formula	symmetry	case	theory	remark	result
Zr3Ir	I-42m	(100) surface, 13.3 Å film	HISS	-	workfunction 3.40 eV
VPd3Cu2	-	(101) film, approximately 13 Å in thickness, {301}-oriented in the parent tetragonal frame, silver in place of the outermost copper	PBEsol	-	mean nearest-neighbour (NN) spacing 2.576 Å; thickness between the outermost atoms 12.80 Å; substituent–host nearest-neighbor distance in the film 2.737 Å
(010)-oriented Ca2SnTe3 surface	Immm	9.5-Å-thick slab	LDA	-	E_vac − E_CBM 3.79 eV
Sm3InN	Pm-3m	O substituting for N, 1 in 8	PBEsol	-	density of states within about 0.4 eV of the Fermi energy 4.154 states/eV per atom; spin polarization near the Fermi level 83.76 %; total spin moment per cell 137.7 μ_B; maximum local spin moment 5.382 μ_B
Sc2NiAl	P4/mmm	(110) surface, 6.8 Å film	HSE06	doubtful: it includes the strain energy of another functional's geometry	surface energy σ 1.46 J/m^2
(0001)-oriented MgCoO3 surface	R-3	13.5-Å-thick slab	PET-OMat-S (machine-learned potential)	-	surface energy σ 0.82 J/m^2
Zr2TiSn	P4/mmm	-	HSE12	-	density of states within about 0.4 eV of the Fermi energy 0.777 states/eV per atom
Rb2NaScBr6	I4/m	neutral H in an interstitial position, relative to the pure elements, supercell of 30 atoms	PET-OMat-S (machine-learned potential)	-	defect formation energy 2.30 eV
BiSb3S6	P2_1/m	-	PBEsol	doubtful	hole effective mass (harmonic mean over directions) 1.066 m₀
Mg3Cd3Zn2O8	Amm2	neutral Mg antisite on the Cd site (site 1 of 2), relative to the pure elements, supercell of 32 atoms	PBEsol	-	defect formation energy -3.54 eV
VNb4O12	P1	substitutional Mo on the Nb site (site 2 of 4), 1-in-8 replacement	r2SCAN	doubtful: the cell isn't fully relaxed	substitution energy 3.18 eV
TiIr2Al8	Immm	substitutional Pb on the Al site (next to 7 Al, 3 Ir and 1 Ti), with 2.5% lead	PBEsol	doubtful: the average over energy may be far from the value at the Fermi level itself, and can even change the other way	density of states within about 0.4 eV of the Fermi energy 0.331 states/eV per atom
Sb6S4Se2Te3	-	neutral vacant Sb site (site 5 of 6) in a sheet, supercell of 30 atoms	LDA	doubtful	workfunction 4.76 eV
Ag2CdSiS3Se	Cm	substitutional I on the Se site, 1-in-4 replacement	r2SCAN	-	lattice constant a 8.102 Å; b-axis lattice constant 7.841 Å; c lattice constant 7.060 Å; mean separation between the doped site and its nearest neighbour (NN) 2.846 Å; relative change in volume per atom 2.022 %
(111)-oriented Mg2RuH6 surface	Fm-3m	3.8-Å-thick slab	r2SCAN	-	surface energy σ 0.50 J/m^2
CrGe	-	(10-10) film, roughly 12 Å in thickness, outermost Ge sites occupied by Sn	PBEsol	-	workfunction 4.40 eV